Simulation summary

formula & case & theory & remark & mean ICOHP of the intact back bonds to Ru before the modification (surface Ru bonded to 1 I of the added atoms) [eV] & mean ICOHP of the intact back bonds to Ru after the modification (surface Ru bonded to 1 I of the added atoms) [eV] \\
\hline
Ru(0001) + 5.3 I/nm² (adsorbed on the bare surface) & surface unit cell of 0.76 nm² & r²SCAN+rVV10 & from a provisional projection & -1.57 & -1.53 \\